We ran HSE06+D3(BJ) on C7H10N2O2 (P-1) (at 4 GPa) and found that its computed band-gap energy is 5.62 eV.

When icosahedral boron arsenide (B6As) is calculated with DFT-PBEsol, the computed band-gap energy is 2.62 eV. As measured, it has a band gap of 3.47 eV.